Simulation summary

| crystal | symmetry | method | remark | result | observed |
|---|---|---|---|---|---|
| C49 ZrSi2 | - | RPBE//rev-vdW-DF2 | - | energy of formation -0.63 eV per atom | formation enthalpy -159.4 kJ/mol (orthorhombic, 298 K) |
| rock-salt ScN | Fm-3m | optB88-vdW//rev-vdW-DF2 | not checked against measurements | energy of formation -2.17 eV per atom | formation enthalpy -285 kJ/mol (298 K) |
| Ir2Si | Pnma | optB88-vdW//rev-vdW-DF2 | - | energy of formation -0.39 eV per atom | - |
| rock-salt ZrN | Fm-3m | optB88-vdW//rev-vdW-DF2 | not checked against measurements | energy of formation -1.94 eV per atom | formation enthalpy -365.3 kJ/mol (fcc metal lattice, 298 K) |
| rock-salt TiN | Fm-3m | optB88-vdW//rev-vdW-DF2 | not checked against measurements | energy of formation -1.93 eV per atom | formation enthalpy -336 kJ/mol (NaCl type, 298 K) |
| TiBr4 | Pa-3 | rev-vdW-DF2 | not checked against measurements | energy of formation (from solid Ti and Br₂ gas) -1.45 eV per atom | - |
| MoP4 | C2/c | r2SCAN+rVV10//rev-vdW-DF2 | not checked against measurements | energy of formation (from solid Mo and black phosphorus) -0.41 eV per atom | - |
| cubic NiSi2 | Fm-3m | rev-vdW-DF2 | - | energy of formation -0.32 eV per atom | formation enthalpy -86.5 kJ/mol (298 K) |